{"formula": "added argon atom in amorphous Ta4N5", "case": "in one cell, at the most stable site, with nearby atoms Ta 2.57, N 2.67, N 2.90, N 2.92, N 2.93, Ta 2.94, Ta 3.15, Ta 3.21, Ta 3.23 Å away", "xc": "r²SCAN", "remark": "a most stable site has a host atom moved to another place, and a lower one may have been missed; a learned potential made the glass", "lowest of the three local vibrational mode (LVM) frequencies of Ar in the frozen host [cm⁻¹]": 166, "Ar local vibrational mode (LVM) frequency (middle of three, fixed host) [cm⁻¹]": 206, "frequency of the highest of three localized Ar vibrations with the host held fixed [cm⁻¹]": 252}
{"formula": "added argon atom in amorphous Ta36Si14N50", "case": "in one cell, at the most stable site, with nearby atoms N 2.69, Ta 2.72, Ta 2.75, N 2.78, N 2.88, N 2.88, Ta 3.11, Ta 3.38 Å away", "xc": "r²SCAN", "remark": "a most stable site has a host atom moved to another place, and a lower one may have been missed; a learned potential made the glass", "lowest of the three local vibrational mode (LVM) frequencies of Ar in the frozen host [cm⁻¹]": 129, "Ar local vibrational mode (LVM) frequency (middle of three, fixed host) [cm⁻¹]": 189, "frequency of the highest of three localized Ar vibrations with the host held fixed [cm⁻¹]": 258}